| crystal | symmetry | theory | remark | enthalpy of formation [eV/atom] |
|---|---|---|---|---|
| GaAlSe₃ | Cmc2₁ | DFT (LDA) | doubtful: it includes the strain energy of another functional's geometry | -0.70 |